Calculated properties

## cubic In2O (Pn-3m, cubic), at 2 GPa
DFT (LDA) results
density of states within about 0.2 eV of the Fermi level: 0.504 states/eV per atom

## cubic AlAgO3 (Pm-3m, cubic)
LAK results
density of states within about 0.2 eV of the Fermi level: 0.236 states/eV per atom